Simulation summary

- rhombohedral NaCrSe2 (R3m, No. 160), (11-20) slab, 3.7 Å film: rMS-RPBEl net magnetic moment 0.75 μB/atom